aqueous half-reaction [Cu(CN)(H2O)4]⁺ + e⁻ ⇌ [Cu(CN)(H2O)3] + H2O, ligand, in any protonation state: cyanide
functional: ωB97M-V/SMD//B3LYP-D4 with no outer waters and a literature proton hydration energy
remark: this method missed its lab check; the method's mean absolute error on like measurements is 0.49 V
E° vs SHE: 0.91 V

indium-doped Al0.83Sc0.17N, hexagonal BN-like polymorph with planarity enforced, 4.17% cation-site doping, fully relaxed, single Al38Sc8In2N48 SQS
functional: DFT-LDA
remark: not checked against measurements
a-axis lattice constant: 3.359 Å
c-axis lattice parameter: 4.214 Å